Formula; Case; Theory; Remark; C_Q(⁷¹Ga) [MHz]
amorphous InGaZnO4 (cooled at 3 K/ps); "Ga atom (bonded to 4 O; 2.72 Å from the defect) at interstitial H (charge -1; as a hydroxyl; nearest metals Ga at 2.4 Å, In at 2.6 Å, Ga at 2.7 Å, Ga at 2.9 Å and Zn at 3.1 Å)"; LAK on r2SCAN geometries; "such values missed their lab check; a learned potential made the glass; metals trap two of the electrons, and in HSE06 such forms are almost never as stable as charge +1"; -29.8